Calculated properties

Mg<sub>3</sub>InGe<sub>8</sub> (space group R-3m) / r²SCAN / density: 4.942 g cm⁻³ / mean nearest-neighbour (NN) spacing: 2.646 Å / a: 7.843 Å / unit-cell parameter c: 14.55 Å / average In-site bond length (8 nearest neighbors): 2.979 Å
B<sub>7</sub>P<sub>4</sub>Sb<sub>3</sub> (space group R3m) / r²SCAN / density: 4.664 g cm⁻³ / mean nearest-neighbour (NN) spacing: 2.027 Å / a: 3.435 Å / unit-cell parameter c: 59.03 Å / average B-site bond length (4 nearest neighbors): 2.108 Å
Ga<sub>2</sub>B<sub>2</sub>AsPSb<sub>2</sub> (space group C2) / HSE06 / density: 5.440 g cm⁻³ / mean nearest-neighbour (NN) spacing: 2.194 Å / a: 11.82 Å / cell length b: 5.466 Å / unit-cell parameter c: 5.397 Å / β angle of the conventional unit cell: 116.6 deg
CeZrPd<sub>2</sub>Sb<sub>2</sub> (space group P-3m1) / GGA-PBEsol (remark: not the ground state) / density: 9.018 g cm⁻³ / mean nearest-neighbour (NN) spacing: 2.799 Å / a: 4.551 Å / unit-cell parameter c: 7.059 Å / average Ce-site bond length (14 nearest neighbors): 3.373 Å
CoMn (space group Pm-3m) / r²SCAN / density: 8.245 g cm⁻³ / mean nearest-neighbour (NN) spacing: 2.460 Å / a: 2.841 Å / average Mn-site bond length (8 nearest neighbors): 2.460 Å
ordered Ca<sub>3</sub>Mg<sub>0.5</sub>Cd<sub>1.5</sub>In (space group I4mm) / r²SCAN / density: 4.047 g cm⁻³ / mean nearest-neighbour (NN) spacing: 3.308 Å / a: 5.448 Å / unit-cell parameter c: 23.00 Å / average In-site bond length (8 nearest neighbors): 3.324 Å
ordered Sr<sub>0.5</sub>Ca<sub>0.5</sub>Cl<sub>2</sub> (space group P4/nmm), 2/2 superlattice / GGA-PBEsol / density: 2.887 g cm⁻³ / mean nearest-neighbour (NN) spacing: 2.920 Å / a: 4.779 Å / unit-cell parameter c: 13.57 Å / average distance d<sub>avg</sub> from Sr to the 8 nearest atoms: 2.963 Å / average distance d<sub>avg</sub> from Ca to the 8 nearest atoms: 2.899 Å
Au<sub>2</sub>ZnSnSe<sub>3</sub>S (space group Cm) / r²SCAN / density: 7.003 g cm⁻³ / mean nearest-neighbour (NN) spacing: 2.432 Å / a: 8.019 Å / cell length b: 8.153 Å / unit-cell parameter c: 7.272 Å / β angle of the conventional unit cell: 122.3 deg
Rh4Sn3Pb5 (space group P-43m), +2.4% uniaxial strain along [110] / r²SCAN / density: 10.74 g cm⁻³ / mean nearest-neighbour (NN) spacing: 2.792 Å / distance from lead to the closest atom in its first coordination shell: 2.748 Å / longest center-to-vertex distance in the Pb coordination polyhedron: 3.301 Å / strain averaged over the two transverse directions: -1.007 %
ordered In<sub>0.5</sub>Ga<sub>0.5</sub>BAs<sub>2</sub> (space group Amm2) / GGA-PBEsol / density: 5.543 g cm⁻³ / mean nearest-neighbour (NN) spacing: 2.230 Å / a: 3.688 Å / cell length b: 7.400 Å / unit-cell parameter c: 11.11 Å / As-site bond distance averaged over the first neighbor shell: 2.218 Å
Cs2HgGeS4 (space group C2) / r²SCAN / density: 4.416 g cm⁻³ / mean nearest-neighbour (NN) spacing: 2.560 Å / a: 10.53 Å / cell length b: 8.718 Å / β angle of the conventional unit cell: 131.2 deg / average Ge-site bond length (4 nearest neighbors): 2.239 Å
ZrGe<sub>2</sub>C<sub>3</sub> (space group Imm2) / GGA-PBEsol / density: 5.661 g cm⁻³ / mean nearest-neighbour (NN) spacing: 2.013 Å / a: 3.320 Å / cell length b: 10.22 Å / unit-cell parameter c: 4.710 Å / average Ge-site bond length (4 nearest neighbors): 1.998 Å
Y<sub>2</sub>ZnNiB<sub>2</sub>N<sub>2</sub> (space group P-4m2) / r²SCAN / density: 6.182 g cm⁻³ / mean nearest-neighbour (NN) spacing: 1.864 Å / a: 3.492 Å / unit-cell parameter c: 7.745 Å / average Zn-site bond length (4 nearest neighbors): 2.207 Å
ordered MgTe<sub>0.5</sub>S<sub>0.5</sub> (space group Cm) / r²SCAN / density: 3.122 g cm⁻³ / mean nearest-neighbour (NN) spacing: 2.543 Å / a: 7.414 Å / cell length b: 12.86 Å / unit-cell parameter c: 7.380 Å / β angle of the conventional unit cell: 109.1 deg
LaCo<sub>4</sub>Al<sub>3</sub> (space group R-3m) / r²SCAN / density: 6.573 g cm⁻³ / mean nearest-neighbour (NN) spacing: 2.455 Å / a: 3.989 Å / unit-cell parameter c: 25.05 Å / Co-site bond distance averaged over the first neighbor shell: 2.561 Å
TaW<sub>3</sub>V<sub>4</sub>Ge<sub>4</sub> (space group I4mm) / r²SCAN / density: 11.59 g cm⁻³ / mean nearest-neighbour (NN) spacing: 2.550 Å / a: 5.057 Å / unit-cell parameter c: 13.74 Å / average distance d<sub>avg</sub> from Ta to the 5 nearest atoms: 2.615 Å / average distance d<sub>avg</sub> from W to the 5 nearest atoms: 2.607 Å
Mn<sub>3</sub>ZnC (space group Pm-3m), biaxial ε<sub>∥</sub> = +2.4%, (110) plane / r²SCAN / density: 6.213 g cm⁻³ / mean nearest-neighbour (NN) spacing: 2.159 Å / distance from carbon to the closest atom in its first coordination shell: 1.997 Å / longest center-to-vertex distance in the C coordination polyhedron: 2.031 Å / lattice strain Δd/d<sub>0</sub> of the (110) planes: -1.084 %
ordered Cs<sub>0.25</sub>K<sub>0.25</sub>Rb<sub>0.5</sub>NaTe (space group I4mm) / r²SCAN / density: 3.462 g cm⁻³ / mean nearest-neighbour (NN) spacing: 3.329 Å / a: 7.347 Å / unit-cell parameter c: 16.80 Å / average Na-site bond length (4 nearest neighbors): 3.146 Å
Na3LiZn2Ge2Se8 (space group P1) / GGA-PBEsol / density: 3.921 g cm⁻³ / mean nearest-neighbour (NN) spacing: 2.468 Å / a: 6.640 Å / cell length b: 6.896 Å / unit-cell parameter c: 9.098 Å / average distance d<sub>avg</sub> from Li to the 4 nearest atoms: 2.670 Å
Hf<sub>2</sub>CrN (space group P6<sub>3</sub>/mmc) / r²SCAN (remark: not the ground state) / density: 11.38 g cm⁻³ / mean nearest-neighbour (NN) spacing: 2.416 Å / a: 3.154 Å / unit-cell parameter c: 14.32 Å / average Cr-site bond length (12 nearest neighbors): 3.024 Å
BaIn2O4 (space group I41/amd) / r²SCAN / density: 6.362 g cm⁻³ / mean nearest-neighbour (NN) spacing: 2.257 Å / a: 6.827 Å / unit-cell parameter c: 9.652 Å / average In-site bond length (4 nearest neighbors): 2.224 Å
InMnVCl<sub>6</sub> (space group P312) / GGA-PBEsol / density: 3.127 g cm⁻³ / mean nearest-neighbour (NN) spacing: 2.459 Å / a: 6.308 Å / unit-cell parameter c: 6.677 Å / average Cl-site bond length (2 nearest neighbors): 2.423 Å
Ba2IrZnO6 (space group Fm-3m), (001) plane strained biaxially by -1% / r²SCAN (remark: not the ground state) / density: 7.930 g cm⁻³ / mean nearest-neighbour (NN) spacing: 2.131 Å / distance from oxygen to the closest atom in its first coordination shell: 1.935 Å / longest center-to-vertex distance in the O coordination polyhedron: 2.153 Å / lattice strain Δd/d<sub>0</sub> of the (001) planes: 1.187 %
ordered Sb<sub>1.5</sub>As<sub>2.5</sub>Ga<sub>0.5</sub>Al<sub>0.5</sub> (space group Cm) / GGA-PBEsol / density: 6.176 g cm⁻³ / mean nearest-neighbour (NN) spacing: 2.637 Å / a: 27.90 Å / cell length b: 3.974 Å / unit-cell parameter c: 4.091 Å / β angle of the conventional unit cell: 97.32 deg
Li<sub>2</sub>CaSi (space group F-43m) / r²SCAN / density: 1.712 g cm⁻³ / mean nearest-neighbour (NN) spacing: 2.956 Å / a: 6.827 Å / average Ca-site bond length (8 nearest neighbors): 2.956 Å
Sc<sub>6</sub>GaN<sub>7</sub> (space group Immm) / HSE06 / density: 4.696 g cm⁻³ / mean nearest-neighbour (NN) spacing: 2.211 Å / a: 3.148 Å / cell length b: 4.477 Å / unit-cell parameter c: 21.95 Å / average Ga-site bond length (6 nearest neighbors): 2.195 Å
GeSc2Se4 (space group R3m) / r²SCAN+rVV10 / density: 4.630 g cm⁻³ / mean nearest-neighbour (NN) spacing: 2.623 Å / a: 3.810 Å / unit-cell parameter c: 40.94 Å / Se-site bond distance averaged over the first neighbor shell: 2.686 Å
HgBr<sub>3</sub> (space group C2) / GGA-PBEsol / density: 5.089 g cm⁻³ / mean nearest-neighbour (NN) spacing: 2.593 Å / a: 12.13 Å / average Hg-site bond length (4 nearest neighbors): 2.635 Å
ordered In<sub>0.2</sub>Ga<sub>0.2</sub>Al<sub>0.6</sub>Sb (space group R3m) / r²SCAN / density: 4.769 g cm⁻³ / mean nearest-neighbour (NN) spacing: 2.681 Å / a: 4.414 Å / unit-cell parameter c: 54.12 Å / average Sb-site bond length (4 nearest neighbors): 2.705 Å
ordered Al<sub>0.5</sub>In<sub>0.5</sub>NbO<sub>4</sub> (space group P2) / HSE06 / density: 5.735 g cm⁻³ / mean nearest-neighbour (NN) spacing: 1.916 Å / a: 4.662 Å / cell length b: 5.644 Å / unit-cell parameter c: 5.013 Å / β angle of the conventional unit cell: 89.89 deg
ordered RhSn<sub>1.5</sub>Si<sub>0.5</sub> (space group Fmm2) / r²SCAN / density: 8.904 g cm⁻³ / mean nearest-neighbour (NN) spacing: 2.709 Å / a: 5.638 Å / cell length b: 8.682 Å / unit-cell parameter c: 8.991 Å / average Si-site bond length (15 nearest neighbors): 3.152 Å
Ga2H2IBr3 (space group P3m1) / r²SCAN+D3(BJ) / density: 5.188 g cm⁻³ / mean nearest-neighbour (NN) spacing: 2.472 Å / a: 3.449 Å / unit-cell parameter c: 15.79 Å / average Ga-site bond length (3 nearest neighbors): 2.029 Å